Calculated properties

HSE06 (partly with r2SCAN force constants) + T-matrix and Boltzmann transport predicts that an antimony substitutional on arsenic (Sb_{As}) in zinc-blende AsIn (charge state q = 0) (remark: the same calculation in r2SCAN missed its lab check) has a lattice thermal conductivity κ_L (300 K, 1e17 defects/cm³) of 27.3 W/(m·K), a κ_L at 300 K with 1 × 10¹⁸ defects/cm³ of 27.2 W/(m·K), a phononic thermal conductivity at 300 K with 1 × 10¹⁹ defects per cubic centimetre of 26.5 W/(m·K), a lattice heat conductivity for 1 × 10²⁰ defects per cubic centimetre at 300 K of 22.4 W/(m·K) and a phonon thermal conductivity at 300 K and a defect density of 1 × 10²¹ cm⁻³ of 13.7 W/(m·K).
PBE0-D3(BJ)//ωB97X-D3(BJ) predicts that gaseous WCl4(OH) (name: tetrachloro(hydroxo)tungsten) (remark: not checked against measurements) has a vertical ionisation energy (VIE) of 8.61 eV, an adiabatic ionization energy (AIE) of 8.31 eV, a vertical electron affinity of 2.79 eV, an adiabatic electron affinity EA_ad of 3.04 eV and a vertical electron detachment energy of the anion of 3.36 eV.
DFT-r2SCAN gives carbon adsorption system on bcc tungsten (100) with one adsorbed atom per cell (simulation cell covering 161 Å² of surface) (remark: the bare face reconstructs in this cell) a d(W–C), mean over bonds between added atoms and substrate of 2.19 Å.
transition-state theory on r2SCAN+rVV10 gives one HCl molecule in fluorinated silica glass (SiOF) at 7 at.% F (simulated as Si₃₆F₈O₆₈) (bottleneck of one cell, ring = 11 Si + 11 O, d(bottleneck center–nearest atom) = 1.74 Å in the unperturbed host, guest–host d_min = 1.82 Å for H···O) (remark: not checked against measurements; the glass is a bond-switching model; uncertain by an order of magnitude or more; a real film may be far more permeable) a log10(P in mol/m/s/Pa) for the given cell, dilute-gas regime, 200 °C of -26.7, a log10(P in mol/m/s/Pa) for the given cell, dilute-gas regime, 400 °C of -23.3 and a log10(P in mol/m/s/Pa) for the given cell, dilute-gas regime, 900 °C of -19.7.
ωB97M-V//ωB97X-D3(BJ) predicts that the gas-phase dissociative ionization e⁻ + BuPO3H2 → CH3CH2CH2CH2P(O)OH + OH⁺ + 2 e⁻ (parent molecule: butylphosphonic acid) (remark: not checked against measurements) has a thermochemical reaction threshold ΔE(0 K) of 18.10 eV.
ωB97M-V/C-PCM//B3LYP-D4 with no outer waters and a literature proton hydration energy predicts that the aqueous half-reaction [RuO(H2O)5]²⁺ + e⁻ ⇌ [Ru(OH)2(H2O)4]⁺ (remark: the same calculation in ωB97M-V/SMD missed its lab check) has a standard redox potential (vs. SHE) of 1.68 V.
PBEsol ΔSCF on r2SCAN+rVV10 geometries gives an O atom (in C4H11OSi; bonded to C and Si; accepting an H bond from O) of the adsorbed product of the step O-H* + SiMe3(OEt) → O-SiMe2(OEt)* + CH4 on amorphous SiO₂ with 4.1 OH groups/nm² (θ = 0.69 nm⁻²) (remark: its lab check passed, but had no case like this; one small patch, and a learned potential made the glass; the surface is metastable, as it has a lower form; the product may have lower forms) an O 1s BE (vs. E_vac of the adsorbate-free surface, one-point calibration to experiment) of 538.02 eV and an O 1s binding energy shift relative to the substrate peak of -0.14 eV.
r2SCAN+rVV10//rev-vdW-DF2 predicts that CCHCCHC on Ru(0001) with 9.8 preadsorbed O atoms per nm² (A = 1.02 nm²) (remark: the same calculation in rev-vdW-DF2 missed its lab check on clean surfaces; the layer rearranges into a higher form than its reference, and a lower one may exist) has an E_form using CH₄ gas and H₂ gas as references of 7.49 eV and an E_ads − E_ads(clean surface), positive if weaker of 1.93 eV.
DFT-r2SCAN gives an In atom (bonded to 6 O; 3.00 Å from the defect) at interstitial H (charge +1; as a hydroxyl; nearest metals Ga at 2.3 Å, Ga at 2.3 Å, Zn at 2.5 Å, In at 2.9 Å and In at 3.0 Å) in low-density a-InGaZnO₄ model with ρ = 5.53 g·cm⁻³ (remark: such values missed their lab check, which had only other elements; a learned potential made the glass; includes a lasting rearrangement of the glass; the sign means little, as η is near 1) a ¹¹⁵In nuclear quadrupole coupling constant (C_Q) of 104 MHz and a quadrupolar asymmetry of 0.90.
PBE0-D3(BJ)//ωB97X-D3(BJ) gives MoCl₅ → MoCl₄ + Cl (gas phase) (remark: not checked against measurements) a bond dissociation energy at 0 K of 1.85 eV.
r2SCAN-D4//ωB97X-D3(BJ) gives gaseous RuOBr3 (name: tribromooxoruthenium) (remark: not checked against measurements) a vertical ionisation energy (VIE) of 8.99 eV, an adiabatic ionization energy (AIE) of 8.85 eV, a vertical electron affinity of 3.06 eV, an adiabatic electron affinity EA_ad of 3.42 eV and a vertical electron detachment energy of the anion of 3.50 eV.
DFT-r2SCAN predicts that rock-salt PSc (relaxed using the r2SCAN functional) has an average Fermi velocity of 7.30 ×10⁵ m/s.
ωB97M-V//ωB97X-D3(BJ) predicts that gaseous Mo(CO)6 (name: hexacarbonylmolybdenum) has a proportion of Mo 4d character in the vertically ionised molecular orbital of 66 %, a proportion of O 2p character in the vertically ionised molecular orbital of 20 %, a proportion of C 2p character in the vertically ionised molecular orbital of 13 % and a r.m.s. radius of the orbital that loses an electron on vertical ionisation of 1.9 Å.
HSE06 on r2SCAN geometries gives a Zn atom (neighbours O at 1.93, 1.95, 2.01 and 2.19 Å; nearest metal Zn at 2.70 Å; 2.62 Å from the defect) at interstitial H (charge 0; as H on metal; nearest metals Zn at 1.8 Å, Zn at 2.0 Å, In at 2.4 Å, Zn at 2.6 Å and In at 3.0 Å) in amorphous In-Ga-Zn-O (In:Ga:Zn = 1:1:4) (remark: a learned potential made the glass; the structure isn't a minimum in HSE06; the isotropic part lacks core polarization; this form is never the stable one in HSE06) a ⁶⁷Zn isotropic hf coupling of -12.6 MHz, a principal value of A(⁶⁷Zn) with the smallest magnitude of -12.2 MHz, a ⁶⁷Zn HFC tensor principal value of intermediate magnitude of -12.7 MHz and a ⁶⁷Zn HFC tensor principal value of greatest magnitude of -13.0 MHz.
rev-vdW-DF2 gives the band of the O-H stretch of hydrogen-bonded OH bonded to two Hf (one mode per cell) at the reacting site after the step O-H* + HfCl4 → O-HfCl3* + HCl on hydroxylated (-111) face of monoclinic-phase HfO₂ with singly coordinated OH at 2.3 nm⁻² and bridging OH at 2.3 nm⁻² (simulation cell of 1.3 nm²) (remark: not checked against measurements; the product may have lower forms) an I_IR per cell (E ⊥ surface) of 26 km/mol.
scalar-relativistic r2SCAN predicts that an isolated pair of neutral Tc and In atoms (lowest electronic state found, positive if the In end is positive) has a dipole moment μ at an interatomic distance of 0.8 Å of -5.18 D, a dipole moment μ at an interatomic distance of 0.9 Å of -5.83 D, a dipole moment μ at an interatomic distance of 1 Å of -6.38 D, a dipole moment μ at an interatomic distance of 1.1 Å of -6.13 D, a dipole moment μ at an interatomic distance of 1.2 Å of -5.18 D and a dipole moment μ at an interatomic distance of 1.3 Å of -4.17 D.
B2GP-PLYP-D3(BJ)//ωB97X-D3(BJ) gives the gas-phase ion-pair formation e⁻ + AlMe2(tBu) → AlMe2⁻ + tBu⁺ + e⁻ (remark: not checked against measurements) a thermochemical reaction threshold ΔE(0 K) of 8.81 eV.
r2SCAN on r2SCAN+rVV10 geometries predicts that intact adsorbed MeNH2 on Si(100)-p(2×2) (clean, buckled dimers) (θ = 0.85 nm⁻²) has a ΔVL on adsorption with respect to the adsorbate-free substrate of -0.94 eV.
r2SCAN+rVV10 gives the reaction 1/2 N2(g) → N(surface) on initially clean NiAl(110) after adsorption of 8.7 N atoms per nm² (cell area 0.92 nm²) (remark: this method missed its lab check; a rebuilt layer, which a real surface needn't reach; r2SCAN+rVV10's magnetism here may be an artefact; this coverage is unstable against its neighbours, or a lower structure was missed) a mean ΔE_rxn from zero up to this coverage of -0.43 eV and an incremental reaction energy, averaged from 4.3 per nm² up to this coverage of -0.53 eV.
scalar-relativistic r2SCAN gives a free pair of neutral vanadium and strontium atoms (lowest electronic state found, relative to the separated-atom limit) (remark: not checked against measurements) an interatomic potential at 0.6 Å of 854.8 eV, an interatomic potential at 0.7 Å of 514.9 eV and an interatomic potential at 0.8 Å of 314.5 eV.
transition-state theory on ωB97M-V//PBE0-D3(BJ) with Lindemann falloff predicts that the gas-phase reaction Al(MeCp)(CH3)2 → AlH(CH3)2 + cyclo[C(CH2)CHCHCHCH] (remark: this method missed its lab check on main-group rates; the saddle lies below the separated products; a bond opens before this saddle, over an unknown barrier) has an upper-limit log10 k (k in s⁻¹) at 300 °C with 100 Pa of N₂ as bath gas of -4.8.
DFT-HSE06 gives a sulfur substitutional on oxygen (S_{O}) in baddeleyite (O₂Zr) (lowest-energy structure taken separately for each charge) (remark: not checked against measurements) a relaxation volume for q = -1, E_F at the VBM of 5.8 Å³ and a charge-state -1 relaxation volume, Fermi level pinned to the conduction band edge of 6.4 Å³.
ωB97M(2)//PBE0-D3(BJ) gives the gas-phase reaction In(hfac)3 + H2O → In(OH)(hfac)2 + Hhfac (hfac: hexafluoroacetylacetonato) (remark: not checked against measurements) a 298 K reaction enthalpy of 102.3 kJ/mol.
r2SCAN+SOC gives LaAu2Si2 (I4/mmm) (r2SCAN structure) a ρλ along the a axis at constant λ of 18.3 ×10⁻¹⁶ Ω m², a ρ₀λ product along c (constant mean free path approximation) of 16.0 ×10⁻¹⁶ Ω m² and a resistivity times electron mean free path (same λ for all states, from the directional mean of the conductivity) of 17.4 ×10⁻¹⁶ Ω m².
B2GP-PLYP-D3(BJ)//ωB97X-D3(BJ) predicts that gas-phase negative ion formation via e⁻ + VS₂ → VS + S⁻ (remark: not checked against measurements; spin-contaminated) has a thermochemical reaction threshold ΔE(0 K) of 2.20 eV.
r2SCAN+rVV10//rev-vdW-DF2 gives an adlayer of BH on Rh(211) (1.07 nm² cell) (remark: the slab's lower magnetic state isn't used) a ΔE_f per adsorbate at 20.6 nm^-2 vs. BH₃(g) and H₂(g), mean of -1.78 eV and a ΔE_f per adsorbate at 22.5 nm^-2 vs. BH₃(g) and H₂(g), mean of -1.69 eV.
transition-state theory with Eckart tunneling on PBE0-D3(BJ)//ωB97X-D3(BJ) predicts that the gas-phase activation of HCl by Ir(acac)(CO)₂ to give the oxidative-addition product IrH(acac)Cl(CO)₂ (acac: acetylacetonate) (remark: the same calculation in ωB97M-V missed its lab check on rates; may be far slower at low pressure) has a log₁₀ of the second-order rate constant (cm³ molecule⁻¹ s⁻¹) in the infinite-pressure limit at 100 °C of -23.1, a log₁₀ of the second-order rate constant (cm³ molecule⁻¹ s⁻¹) in the infinite-pressure limit at 200 °C of -21.0, a log₁₀ of the second-order rate constant (cm³ molecule⁻¹ s⁻¹) in the infinite-pressure limit at 300 °C of -19.6 and a log₁₀ of the second-order rate constant (cm³ molecule⁻¹ s⁻¹) in the infinite-pressure limit at 400 °C of -18.6.
rev-vdW-DF2//r2SCAN+rVV10 predicts that the reaction Ru(EtCp)2 → C14H17Ru* + H* (by C-H scission, on the surface's metal atoms; Ru(EtCp)2 = bis(ethylcyclopentadienyl)ruthenium) at a full inhibitor layer of N,N-dimethylaniline (bound by PhNMe2 → C8H10N* + ½ H2; 2.2 per nm²), less one molecule per cell, on clean TiN(100) (supercell area of 1.78 nm²) (remark: not checked against measurements; its electronic state is in doubt) has a ΔE_r for forming the adsorbed products from the non-interacting reactants of 0.87 eV.
r2SCAN+rVV10 gives isopropoxodimethylaluminium adsorbed on a full inhibitor layer of aniline (bound by aniline + OH* → C6H6N* + H2O; 4.5 per nm²) on amorphous Al₂O₃ with 7.2 OH/nm² (supercell area of 1.11 nm²) (remark: one patch of a glass that a learned potential made; the slab has a lower form) a shortest aluminum–hydrogen distance, from the molecule to an inhibitor of 2.89 Å, a z(Al, precursor) − z(top heavy atom, undisturbed layer) of 2.4 Å and a total Bader charge of the adsorbed molecule of 0.00 e.
LAK on r2SCAN geometries predicts that an In atom (bonded to 5 O at 2.06 to 2.16 Å) in non-crystalline In-Zn oxide of metal composition In:Zn = 1:3 (quenched structure 4, no defects) (remark: such values missed their lab check, which had only other elements; a learned potential made the glass) has a ¹¹⁵In nuclear quadrupole coupling constant (C_Q) of 249 MHz.
a collision-limit estimate on PBE0-D3(BJ) gives the gas-phase reaction ZnF → Zn + F (remark: not checked against measurements) a log10 of an upper bound on the high-pressure rate constant in s⁻¹ at 200 °C of -17.0, a log10 of an upper bound on the high-pressure rate constant in s⁻¹ at 300 °C of -11.5 and a log10 of an upper bound on the high-pressure rate constant in s⁻¹ at 400 °C of -7.6.
HSE06 ΔSCF on r2SCAN geometries gives an arsenic substitutional on nitrogen (As_{N}) in β-N₄Si₃ (charge 0, on the N site with 3 Si at 1.73 to 1.74 Å, atom: N with 3 Si at 1.75 to 1.76 Å, 4.8 Å from the defect) (remark: such values missed their lab check) a ΔE_B(N 1s) relative to the same site in the perfect lattice of 0.24 eV and a N 1s BE shift referenced to the mean over N sites in the pristine host of 0.34 eV.